DFT results

Q: What does r2SCAN shifted to the HSE06 gap give for Na$_2$Lu$_2$B$_2$TeO$_{10}$ (#14)?
A: The refractive index (589 nm, nearly ⊥ ab plane) is 1.79, the RI at 589 nm (along b) is 1.79 and the refractive index at 589 nm for light polarized at 5° to a is 1.80.

Task: estimate the r²SCAN result for CeCrB$_4$ (#55).
Answer: plasma energy 1.78 eV, RMS Fermi velocity 1.40 ×10⁵ m/s, ρλ 23.0 ×10⁻¹⁶ Ω m², minimum unscreened plasma frequency 1.15 eV, ħω_p (max) 2.46 eV and resistivity × MFP along the best axis 12.7 ×10⁻¹⁶ Ω m²